Simulation summary

rock-salt LaSb in Fm-3m | LDA | compression modulus: 62 GPa [measured: bulk modulus = 71.5 GPa]